Within r2SCAN+rVV10, a slab model of the monoclinic HfO2 (100) surface (P21/c, free-standing, 6 cation layers) (O adatoms bound as peroxide, 1 per 27 Å² on each surface) (remark: the same calculation in HSE06 missed its lab check; the k-mesh can miss a band edge) is found to have an ionisation energy from the bulk band edge (face with the higher vacuum level) of 9.04 eV and a bulk-referenced ionization potential on the side with the lower vacuum level of 8.13 eV. A germanium dopant on a carbon site in β-SiC (neutral charge state) was studied in PBEsol (partly with r2SCAN force constants) + T-matrix (remark: not checked against measurements), where its resonant frequency of phonon–defect scattering equals 4.8 THz. Within CCSD(T)//ωB97X-D3(BJ), gaseous SiHClBr (name: bromochlorosilyl radical) is found to have an adiabatic ionization energy (AIE) of 7.69 eV. Within DFT-r2SCAN, C on Si's site next to Sb on Si's site in diamond cubic Si in Fd-3m (charge 0, C3v symmetry, atom: the defect's C, with 3 Si as neighbours) is found to have a maximum eigenvalue of the atom's 3×3 on-site Hessian block (all other atoms frozen) of 17.4 eV/Å², an intermediate principal value of the onsite force-constant tensor Φii (all other atoms clamped) of 16.8 eV/Å² and an on-site force constant along the softest direction (all other atoms fixed) of 3.34 eV/Å². the aqueous cleavage of the Si-Si bond of Si(OH)-Si under the dimer of a nine-atom cage cut from Si(100) and capped with H (a cluster model of silicon) by OH⁻ (3 further explicit waters, etchant at 1 mol/L, associative path) was studied in r2SCAN-D4/SMD//B3LYP-D4 (remark: this method missed its lab check), where its effective activation Gibbs energy at 25 °C (maximum rise above the lowest preceding minimum, reactants included) equals 57.0 kJ/mol and its log10 of the Eyring rate constant per bond (s⁻¹) at 25 °C and 1 M etchant equals 2.8. Within r2SCAN+rVV10, the reaction SbH3(g) → SbH2* + H* (dissociative adsorption) at neighbouring atoms of two dimers in one row (bare Ge and bare Ge) on clean Ge(001)-(2×1) (slab model with a 2.56 nm² lateral cell) is found to have a transition-state interatomic distance of the Sb–Ge bond made in the reaction of 2.65 angstrom, a transition-state interatomic distance of the H–Ge bond made in the reaction of 1.97 angstrom, a TS bond length of the Sb–H bond that is cleaved of 1.91 angstrom and a lower limit of the transition-state imaginary frequency of 627 cm⁻¹. Within r2SCAN+rVV10, the reaction Si-CH3 + H2O → Si-OH + CH4 of one molecule with one Si-CH3 bond in porous OSG low-k dielectric (SiCOH) with Si:CH3 = 3:2 (represented by Si27C18O45H54) (product geometry, one site chosen for a low TS energy (before reaction: bond length 1.84 Å, Si under attack bound to 3 O and 1 C, departing C bound to 3 H and 1 Si at 110°, 111° and 111° from the bond)) (remark: the glass is a bond-switching model) is found to have a Si–O distance (attacked atom to the molecule's O) of 1.62 angstrom. Within r2SCAN+rVV10, the reaction [C6H4N3]* + Hf(NMe2)4 → NMe2* + [C6H4N3]Hf(NMe2)3 (Hf(NMe2)4 = tetrakis(dimethylamido)hafnium) at a full inhibitor layer of benzotriazole (bound by benzotriazole + NH2* → C6H4N3* + NH3; 3.4 per nm²) on amorphous Si3N4 with 4.3 NH2 and 4.3 NH per nm² (1.16 nm² cell) (remark: not checked against measurements; from a constrained structure, not a true saddle; its edge-sharing tetrahedra may be unusually reactive; one patch of a glass that a learned potential made; the slab has a lower form) is found to have an ETS relative to the separated reactants of 2.46 eV and a transition-state energy relative to the adsorbed state of 3.20 eV.